Calculated properties

compound; symmetry; method; remark; ΔH_mix relative to In4As3Sb (Pmm2) and In4N3Sb (Pmm2) [meV/atom]
monoclinic As2 In4 N1 Sb1; Pm; PBEsol+D3(BJ); doubtful: it includes the strain energy of another functional's geometry; 67.19